At the r²SCAN level, an O atom (bonded to 1 In and 2 Ga; 2.58 Å from the defect) at an O vacancy (charge +2; the missing O was bonded to 2 In and 1 Ga; nearest metals In at 2.2 Å, In at 2.3 Å, Ga at 2.8 Å, Ga at 3.3 Å and Ga at 3.5 Å) in a-In-Ga-O (cation ratio In:Ga = 1:2) (remark: such values missed their lab check; a learned potential made the glass; includes a lasting rearrangement of the glass) shows an oxygen-17 quadrupolar coupling C_Q of 6.20 MHz and an EFG tensor asymmetry of 0.23.
At the HSE06 on r2SCAN geometries level, an O atom (bonded to 2 In and 1 Ga; 3.90 Å from the defect) at an O vacancy (charge 0; the missing O was bonded to 2 In and 2 Zn; nearest metals Zn at 1.4 Å, Zn at 1.5 Å, In at 2.4 Å, In at 2.6 Å and Zn at 3.6 Å) in amorphous mixed oxide of indium, gallium and zinc in the atomic proportions 3:1:1 (remark: such values missed their lab check; a learned potential made the glass) shows an oxygen-17 quadrupolar coupling C_Q of 6.30 MHz.
According to LAK on r2SCAN geometries, an O atom (bonded to 1 In and 2 Ga; to 1 In, 2 Ga and 1 Zn without the defect; 2.66 Å from the defect) at an O vacancy holding one H (charge +1; as H on metal; the missing O was bonded to 2 In, 1 Ga and 1 Zn; nearest metals Zn at 2.0 Å, In at 2.2 Å, In at 2.3 Å, Ga at 2.5 Å and In at 3.3 Å) in amorphous In-Ga-Zn oxide (In:Ga:Zn = 1:2:1) (remark: such values missed their lab check; a learned potential made the glass) has an oxygen-17 quadrupolar coupling C_Q of 3.82 MHz.
At the r²SCAN level, an O atom (bonded to 3 Ga; 3.19 Å from the defect) at an O vacancy (charge 0; the missing O was bonded to 3 Ga; nearest metals Ga at 2.1 Å, Ga at 2.1 Å, Ga at 2.3 Å, Ga at 3.0 Å and Ga at 3.2 Å) in amorphous Ga2O3 (remark: such values missed their lab check; a learned potential made the glass) shows an oxygen-17 quadrupolar coupling C_Q of 5.51 MHz and an EFG tensor asymmetry of 0.43.
According to LAK on r2SCAN geometries, an O atom (bonded to 3 In and 1 Ga; 3.18 Å from the defect) at an O vacancy (charge +2; the missing O was bonded to 3 In; nearest metals In at 2.4 Å, In at 2.6 Å, In at 2.8 Å, In at 2.8 Å and Ga at 2.9 Å) in a-In-Ga-O (cation ratio In:Ga = 3:1) (remark: such values missed their lab check; a learned potential made the glass) has an oxygen-17 quadrupolar coupling C_Q of 3.62 MHz.
At the r2SCAN with semicore states level, an O atom (bonded to 3 Ga at 1.88 to 1.95 Å) (the lower in coupling of 2 such) in a-In-Ga-O (cation ratio In:Ga = 1:5) (defect-free, quenched sample 8) (remark: such values missed their lab check; a learned potential made the glass) shows an oxygen-17 quadrupolar coupling C_Q of 4.63 MHz.
At the HSE06 on r2SCAN geometries level, an O atom (bonded to 2 Ga and 1 Zn; 3.71 Å from the defect) at interstitial H (charge +1; as a hydroxyl; nearest metals Ga at 2.4 Å, Zn at 2.6 Å, Zn at 2.6 Å, Ga at 2.8 Å and Zn at 3.1 Å) in amorphous In-Ga-Zn oxide (In:Ga:Zn = 1:3:6) (remark: such values missed their lab check; a learned potential made the glass) shows an oxygen-17 quadrupolar coupling C_Q of 4.56 MHz.
At the HSE06 on r2SCAN geometries level, an O atom (neighbours Ga at 1.80 Å (which has 4 O), Ga at 1.86 Å (4 O), Ga at 2.27 Å (4 O); 2.59 Å from the defect) at an O vacancy (charge 0; the missing O was bonded to 2 In and 1 Ga; nearest metals Ga at 1.4 Å, In at 2.0 Å, In at 2.0 Å, Ga at 3.1 Å and Zn at 3.1 Å) in low-density non-crystalline InGaZnO4 (mass density 4.75 g/cm³) (remark: such values missed their lab check; a learned potential made the glass) shows an oxygen-17 quadrupolar coupling C_Q of 5.86 MHz and an EFG tensor asymmetry of 0.45.
At the LAK on r2SCAN geometries level, an O atom (bonded to 2 In and 2 Zn; 2.99 Å from the defect) at an O vacancy holding one H (charge -1; as H on metal; the missing O was bonded to 4 In; nearest metals In at 1.8 Å, In at 1.9 Å, In at 2.1 Å, In at 2.8 Å and Ga at 3.7 Å) in amorphous mixed oxide of indium, gallium and zinc in the atomic proportions 5:1:3 (remark: such values missed their lab check; a learned potential made the glass; it may ionize in a larger cell; metals trap two of the electrons, and in HSE06 such forms are almost never as stable as charge +1) shows an oxygen-17 quadrupolar coupling C_Q of 2.28 MHz.
At the r²SCAN level, an O atom (bonded to 2 In, 1 Ga and 1 Zn; 2.46 Å from the defect) at an O vacancy (charge 0; the missing O was bonded to 1 In, 1 Ga and 2 Zn; nearest metals Zn at 1.8 Å, In at 1.9 Å, Zn at 1.9 Å, Ga at 2.5 Å and Zn at 3.4 Å) in amorphous mixed oxide of indium, gallium and zinc in the atomic proportions 1:1:2 (remark: such values missed their lab check; a learned potential made the glass; the sign means little, as η is near 1) shows an oxygen-17 quadrupolar coupling C_Q of 3.12 MHz and an EFG tensor asymmetry of 0.94.
According to r²SCAN, an O atom (bonded to 1 In, 1 Ga and 1 Zn; 3.55 Å from the defect) at interstitial H (charge -1; as H on metal; nearest metals Zn at 1.7 Å, Zn at 2.0 Å, In at 2.4 Å, In at 2.8 Å and Ga at 3.6 Å) in amorphous mixed oxide of indium, gallium and zinc in the atomic proportions 2:3:1 (remark: such values missed their lab check; a learned potential made the glass; usually not the lowest form at this charge; includes a lasting rearrangement of the glass) has an oxygen-17 quadrupolar coupling C_Q of 4.56 MHz and an EFG tensor asymmetry of 0.84.
At the LAK on r2SCAN geometries level, an O atom (bonded to 1 In and 3 Ga; to 3 Ga without the defect; 2.79 Å from the defect) at an O vacancy holding one H (charge -1; as H on metal; the missing O was bonded to 2 In and 2 Ga; nearest metals In at 1.9 Å, Ga at 1.9 Å, Ga at 2.1 Å, In at 2.6 Å and Ga at 3.5 Å) in amorphous In-Ga oxide (In:Ga = 2:1) (remark: such values missed their lab check; a learned potential made the glass; metals trap two of the electrons, and in HSE06 such forms are almost never as stable as charge +1) shows an oxygen-17 quadrupolar coupling C_Q of 2.46 MHz.